DFT results

Zn_4 cluster on monolayer WSe2, unreacted with the surface by r²SCAN+rVV10 (remark: this method missed its lab check) -> energy of the heaped or upright form less the flat-lying form -0.21 eV
a 5-atom Ir cluster on a free monolayer of MoS2, with one top S in 16 missing, unreacted with the surface by GGA-PBEsol (remark: the same calculation in r2SCAN+rVV10 missed its lab check; rests on an intact structure that is metastable against reacting with the surface) -> energy of the heaped or upright form less the flat-lying form -1.20 eV
Mo_2/SiO2(101) (α-cristobalite, 4.9 NH2 nm⁻²), unreacted with the surface by r²SCAN+rVV10 (remark: this method missed its lab check; may include a change of the surface itself; the surface is metastable, as it has a lower form) -> energy of the heaped or upright form less the flat-lying form -0.10 eV
4-atom Mo cluster on TiN(111) capped by 1 ML NH occupying the N sites of the following layer, unreacted with the surface by RPBE (remark: the same calculation in r2SCAN+rVV10 missed its lab check; rests on an intact structure that is metastable against reacting with the surface; an idealized termination; the flat form isn't level) -> energy of the heaped or upright form less the flat-lying form -3.08 eV
Sb6/H-Si(111), with one H on every top Si atom, unreacted with the surface by r²SCAN+rVV10 (remark: this method missed its lab check; rests on an intact structure that is metastable against reacting with the surface; the flat form isn't level) -> energy of the heaped or upright form less the flat-lying form -1.99 eV